Formula & Space group & System & Method & Remark & Result \\
\hline
AgFeI$_{4}$ & #82 & - & r²SCAN & not the ground state & theoretical widest gap near the Fermi level 0.707 eV; theoretical gap between filled and empty levels 0.707 eV \\
MnTa$_{2}$F$_{12}$ & - & Vac$_{F}^{×}$ (site 6 of 6) in a sheet, supercell of 30 atoms & optB88-vdW & - & net spin moment of the cell 11 μB; largest spin moment on one atom 4.608 μB \\
Sr$_{3}$Pt & #182 & - & GGA-PBEsol & - & shear modulus (Hill average) 12.39 GPa; Young's modulus (Hill average) 31.29 GPa; elastic constant C11 36.11 GPa; elastic constant C12 13.63 GPa; elastic constant C13 14.31 GPa; elastic constant C33 41.42 GPa \\
Mg$_{2}$STe(11$\bar{2}$0) & #160 & 8.5 Å thick & WC & doubtful: it includes the strain energy of another functional's geometry & surface energy 0.41 J/m2 \\